Calculations on the 119Sn Mössbauer effect in Ru2SnP in Pmmn, no. 59 with DFT (r2SCAN) yield a Sn isomer shift relative to CaSnO3 or SnO2 of 1.77 mm/s, a ΔE_Q(Sn) of 1.38 mm/s, a V_zz(Sn) of -16.7 ×10²¹ V/m² and an EFG asymmetry parameter η at the Sn site of 0.12.
With DFT (r2SCAN), we obtain for the 119Sn Mössbauer effect in Ga14AlSn in P4/mmm, no. 123 a Sn isomer shift relative to CaSnO3 or SnO2 of 2.58 mm/s, a ΔE_Q(Sn) of -0.49 mm/s, a V_zz(Sn) of 5.86 ×10²¹ V/m² and an EFG asymmetry parameter η at the Sn site of 0.00.